Calculated properties

We ran DFT-HSE06 on tetragonal niobium disulphide in P42/mnm, No. 136 and found that its density of electronic states g(E) within roughly 0.4 eV on either side of the Fermi level is 0.406 states/eV per atom. When Mo2Si3C5 in Cm is calculated with HISS, the density of electronic states g(E) within roughly 0.4 eV on either side of the Fermi level is 0.147 states/eV per atom.